First-principles data

Ta2W3TiC6 in P4mm
functional: DFT-LDA
density of states within about 0.4 eV of the Fermi level: 0.400 states/eV per atom

RhCo3Ni2Ga6 in I4/mmm
functional: HSE06 hybrid DFT
density of states within about 0.4 eV of the Fermi level: 0.216 states/eV per atom
spin polarisation near the Fermi level: 4.36 %
largest spin moment on one atom: 1.572 μB

Mo3NbS8 in Imm2
functional: rVV10
density of states within about 0.4 eV of the Fermi level: 0.307 states/eV per atom

TaCr3Cu2S8 in R-3m, ↑↑↓ spin order
functional: DFT-LDA
density of states within about 0.4 eV of the Fermi level: 0.366 states/eV per atom
spin polarisation near the Fermi level: 12.53 %
largest spin moment on one atom: 2.364 μB
energy relative to the parallel start: 9.101 meV per Cr atom

Al4Co5Ti3 in Pmm2, (010)-plane biaxial strain: +4.5%
functional: r2SCAN meta-GGA
remark: doubtful
density of states within about 0.4 eV of the Fermi level: 0.583 states/eV per atom
spin polarisation near the Fermi level: -0.82 %
largest spin moment on one atom: 1.056 μB

AlPd6Sb in P4/mmm
functional: N12
density of states within about 0.4 eV of the Fermi level: 0.456 states/eV per atom

Ti2Co3Si in P63/mmc
functional: rMS-RPBEl
density of states within about 0.4 eV of the Fermi level: 0.968 states/eV per atom

Ti5Al11 in P4mm, +3.6% uniaxial strain along [110], other dimensions held
functional: r2SCAN meta-GGA
density of states within about 0.4 eV of the Fermi level: 0.452 states/eV per atom
energy relative to the unstrained cell: 13.63 meV/atom
uniaxial stress, positive in tension: 7.563 GPa

Ti5SSe5Te4 in P3m1
functional: vdW-DF-C09
density of states within about 0.4 eV of the Fermi level: 0.500 states/eV per atom

Co2As (dicobalt arsenide) in I4/mmm
functional: r2SCAN+rVV10
remark: doubtful
density of states within about 0.4 eV of the Fermi level: 0.648 states/eV per atom

VZr2Hf3N6 in P3m1, ε_biax = +2% in the (0001) plane, all other strains zero
functional: AM05
density of states within about 0.4 eV of the Fermi level: 0.456 states/eV per atom

Au4Ti in Pnma, (001)-plane biaxial strain: +0.75%
functional: r2SCAN meta-GGA
density of states within about 0.4 eV of the Fermi level: 0.428 states/eV per atom
energy relative to the unstrained cell: 1.377 meV/atom
mean in-plane stress, positive in tension: 1.806 GPa